DFT results

r²SCAN run on calcium aluminum fluoride (CaAlF5) [P21/c, monoclinic] finished: elastic shear modulus = 36 GPa, Young's modulus E = 93 GPa
r²SCAN run on intermetallic TiVTc2 [Fm-3m, cubic] finished: elastic shear modulus = 100 GPa, Young's modulus E = 264 GPa
r2SCAN+U run on PbZnVO4(OH) [Pnma, orthorhombic] finished: elastic shear modulus = 38 GPa, Young's modulus E = 99 GPa
GGA-PBEsol run on scandium titanium oxide (Sc2Ti2O7) [C2/m, monoclinic] finished: elastic shear modulus = 49 GPa, Young's modulus E = 131 GPa
r2SCAN+rVV10 run on terbium nickel antimonide (Tb5Ni2Sb) [I4/mcm, tetragonal] finished: elastic shear modulus = 25 GPa, Young's modulus E = 67 GPa
r²SCAN run on praseodymium bismuth oxide (Pr2BiO2) [I4/mmm, tetragonal] finished: elastic shear modulus = 32 GPa, Young's modulus E = 84 GPa
r2SCAN+rVV10 run on intermetallic BaAuSn [Imm2, orthorhombic] finished: elastic shear modulus = 28 GPa, Young's modulus E = 70 GPa
r²SCAN run on marcasite-type NiAs2 finished: elastic shear modulus = 68 GPa, Young's modulus E = 172 GPa
r²SCAN run on perovskite CaRuO3 finished: elastic shear modulus = 83 GPa, Young's modulus E = 218 GPa
r²SCAN run on scandium iron germanide (ScFe6Ge6) [P6/mmm, hexagonal] finished: elastic shear modulus = 87 GPa, Young's modulus E = 213 GPa
r2SCAN+rVV10 run on AgCuHgSiS4 [Pc] finished: elastic shear modulus = 21 GPa, Young's modulus E = 58 GPa
r²SCAN run on intermetallic Ca3Ag6In5 [Immm, orthorhombic] finished: elastic shear modulus = 16 GPa, Young's modulus E = 45 GPa
r²SCAN run on silver mercury tin telluride (Ag2HgSnTe4) [I-4, tetragonal] finished: elastic shear modulus = 13 GPa, Young's modulus E = 36 GPa
r²SCAN run on intermetallic Mg8Ga [I4/mmm, tetragonal] finished: elastic shear modulus = 24 GPa, Young's modulus E = 61 GPa
r2SCAN+rVV10 run on PaSc [P-6m2] finished: elastic shear modulus = 44 GPa, Young's modulus E = 110 GPa
r2SCAN+rVV10 run on silver telluride (AgTe3) [Im-3m, cubic] finished: elastic shear modulus = 24 GPa, Young's modulus E = 64 GPa